1. periodically repeated stack of (100)-oriented TiO2 and GeO2 layers on a common anatase lattice, 2 and 2 cation planes in turn, stress-free, space group Pmna, the ideal anatase cell's axes, single domain at 0 K and fixed strain: PBEsol (remark: the same calculation in r2SCAN+rVV10 missed its lab check) permittivity between fields of ±1 MV/cm (normal to the layers) 22.0, polarization induced by 1 MV/cm (normal to the layers) 1.86 μC/cm², energy density stored at 1 MV/cm (normal to the layers) 0.93 J/cm³
2. CH3CH2I* → CH3CHI* + H* on Rh(111) precovered with 3.0 PF3/nm², cell cross-section 1.01 nm^2: RPBE//rev-vdW-DF2 (remark: the barrier may be too high, as the path starts above the reactants' lowest state; only an estimate, as no saddle converged; a reactant or product has no intact minimum; further bonds break past the saddle) activation barrier from the adsorbed reactant 1.36 eV
3. reaction Co(iPr-dad)2* → Co(CH3CH(CH3)NCHCNCH(CH3)CH3)(iPr-dad)* + H* on Si-terminated CoSi2(111) precovered with 6.1 Co per nm², 1.49 nm² cell, iPr-dad: 1,4-diisopropyl-1,4-diazabutadiene: RPBE//rev-vdW-DF2 (remark: it binds differently on the clean surface) energy of the transition state less that on the clean surface, both relative to the gas -0.93 eV
4. O vacancy in low-density a-InGaZnO4 (density 4.75 g/cm³), structure 8, 168 atoms per cell: HSE06 (relaxed in HSE06) (remark: a learned potential made the glass; not checked against measurements; corrected for the glass's own relaxation; a lower path may be missing) long-range migration barrier from the deepest site (charge +2) 1.37 eV